Simulation summary

Q: What does GGA-PBEsol give for randomly distributed Ti_Ta substitutional defects in tantalum metal (Ta) in #229 (12.0 per 100 lattice sites)?
A: The typical dNN(Ti–Ti) is 3.05 Å, the typical nearest-neighbor distance from Ti to Ta is 2.82 Å and the typical dNN(Ta–Ta) is 2.81 Å.